First-principles data

Within r²SCAN, orthorhombic SnCGeSi$_5$ (Pmm2, orthorhombic) is found to have a lowest optical-branch frequency at the BZ center (negative for an imaginary mode) of 76.81 cm^-1.
rhombohedral Y$_6$BiO$_{12}$ (R$\bar{3}$, rhombohedral) (-2.4% uniaxial strain along [0001], other dimensions held) was studied in MACE-MPA-0 (machine-learned potential), where its lowest optical-branch frequency at the BZ center (negative for an imaginary mode) equals 112.8 cm^-1.
Within PET-OMat-S (machine-learned potential), trigonal NbTi$_3$Sb$_2$P$_2$ (P3m1, trigonal) (+1.5% uniaxial strain along [0001]) is found to have a lowest optical-branch frequency at the BZ center (negative for an imaginary mode) of 90.75 cm^-1.
orthorhombic BaZnOSe (Cmcm, orthorhombic) was studied in PET-MAD-S 1.6+D3(BJ) (machine-learned potential), where its lowest optical-branch frequency at the BZ center (negative for an imaginary mode) equals 64.30 cm^-1, its average lattice thermal conductivity at 300 K equals 2.972 W/m-K and its κ$_l$,avg (300 K, no isotope scattering) equals 2.999 W/m-K.
Within PET-MAD-S 1.6 (machine-learned potential), monoclinic Ba$_2$N$_2$F (C2/c, monoclinic) (-2% biaxial strain in the (001) plane) is found to have a lowest optical-branch frequency at the BZ center (negative for an imaginary mode) of 61.11 cm^-1.
cubic Ba$_3$SrO$_4$ (Pm$\bar{3}$m, cubic) (+3% shear strain between [110] and [001]) was studied in r²SCAN, where its lowest optical-branch frequency at the BZ center (negative for an imaginary mode) equals -82.73 cm^-1, its mean high-frequency relative permittivity equals 3.803 and its n$_∞$ (orientational average) equals 1.950.
rhombohedral CdGe$_2$As$_2$ (R$\bar{3}$m, rhombohedral) was studied in rVV10, where its lowest optical-branch frequency at the BZ center (negative for an imaginary mode) equals 53.62 cm^-1.
Within r2SCAN+rVV10, rhombohedral Pb$_2$SnBr$_6$ (R$\bar{3}$m, rhombohedral) (at 1 GPa) is found to have a lowest optical-branch frequency at the BZ center (negative for an imaginary mode) of 19.69 cm^-1.
rhombohedral VFe$_4$AlSi$_2$ (R$\bar{3}$m, rhombohedral) (-2.25% biaxial strain in the (10-10) plane, other dimensions held) was studied in HISS, where its lowest optical-branch frequency at the BZ center (negative for an imaginary mode) equals 251.6 cm^-1.
Within PET-OMat-S (machine-learned potential), rhombohedral Ca$_2$PtCu$_3$ (R$\bar{3}$m, rhombohedral) is found to have a lowest optical-branch frequency at the BZ center (negative for an imaginary mode) of 98.60 cm^-1.
rhombohedral NaInTe$_2$ (R$\bar{3}$m, rhombohedral) was studied in vdW-DF2, where its lowest optical-branch frequency at the BZ center (negative for an imaginary mode) equals 31.84 cm^-1.
Within r²SCAN, orthorhombic Sn$_2$F$_3$Cl (Cmcm, orthorhombic) is found to have a lowest optical-branch frequency at the BZ center (negative for an imaginary mode) of -58.76 cm^-1, a mean high-frequency relative permittivity of 3.596 and a n$_∞$ (orientational average) of 1.896.
Within HSE06+D3, γ-gallium(II) selenide (R3m, rhombohedral) (+1.6% uniaxial strain along [11-20]) is found to have a lowest optical-branch frequency at the BZ center (negative for an imaginary mode) of 58.15 cm^-1.
cubic NaCa$_4$B$_3$N$_6$ (Im$\bar{3}$m, cubic) was studied in PET-OMat-S (machine-learned potential), where its lowest optical-branch frequency at the BZ center (negative for an imaginary mode) equals 110.0 cm^-1.
Within PET-OMat-S (machine-learned potential), tetragonal Ti$_2$WIn (P4/mmm, tetragonal) (+2% uniaxial strain along [110]) is found to have a lowest optical-branch frequency at the BZ center (negative for an imaginary mode) of 110.7 cm^-1.
Pt2AuIn (P4/mmm) was studied in HSE, where its lowest optical-branch frequency at the BZ center (negative for an imaginary mode) equals 89.35 cm^-1.